| Formula | Space group | System | Theory | Formation enthalpy [eV/atom] |
|---|---|---|---|---|
| Cr2SiO4 | Fddd, No. 70 | - | r²SCAN | -2.34 |
| Ti4CN | P21/c, No. 14 | - | r²SCAN | -1.11 |
| BaHfSi3O9 | P-6c2, No. 188 | - | r²SCAN | -3.31 |
| CuSnON | Pmc21, No. 26 | - | HSE06 | -0.35 |
| LaGeBi | Cmcm, No. 63 | - | rev-vdW-DF2 | -0.75 |
| HfTaPd6 | P4/mmm | - | PBEsol | -0.68 |
| Ba2Ni3N2 | Aea2, No. 41 | - | PBEsol | -0.48 |
| BaZn2O3 | Immm, No. 71 | - | vdW-DF3-opt2 | -1.99 |
| Nd11Ru4In9 | Cmmm, No. 65 | - | r²SCAN | -0.53 |
| antiperovskite La3SnC | - | - | r2SCAN+rVV10 | -0.63 |
| FeAlO3 | R-3, No. 148 | - | r²SCAN | -2.44 |
| M'-LuTaO4 | P2/c | no spin | r2SCANh | -3.55 |